Simulation summary

- transition state of the gas-phase ligand exchange MoO2I2 + Al(N(CH3)2)3 → MoO2(N(CH3)2)I + Al(N(CH3)2)2I, singlet path, step 2 of 2: ωB97X-D3(BJ) unsigned imaginary frequency ν_i 53 cm-1, Hirshfeld charge of the first reactant fragment -0.02 e